When one impact of a neutral 25 eV Ar atom on hydroxylated m-HfO2(-111) (2.3 terminal + 2.3 bridging OH nm⁻²) after 4.6 nm⁻² OH → Cl exchanges (incident along the surface normal, aim point 0.1 Å from the topmost Hf, trajectory 1.97 Å from Cl (1.2 Å above the top) and 0.10 Å from Hf (0.3 Å below the top), T = 0 K, at peak force on the projectile) is calculated with r2SCAN molecular dynamics (remark: one trajectory, not a mean), the force acting on the projectile is 62.1 eV/Å, the projectile–nearest Hf distance is 1.61 Å and the projectile depth below the topmost host atom (negative if above) is -1.24 Å.

When one impact of a neutral 25 eV Kr atom on clean Si(100)-p(2×2) (buckled dimers) + 10.2 Cl/nm² (normal incidence at 0 K, aimed 0.1 Å off the highest Si, the path missing an Cl 1.0 Å above the top by 1.85 Å and a top-level Si by 0.10 Å, when the force on the projectile is largest) is calculated with r2SCAN molecular dynamics (remark: one trajectory, not a mean), the force acting on the projectile is 25.4 eV/Å, the projectile–nearest Si distance is 1.81 Å, the projectile depth below the topmost host atom (negative if above) is -1.58 Å and the kinetic energy E_kin of the bombarding particle is 5.54 eV.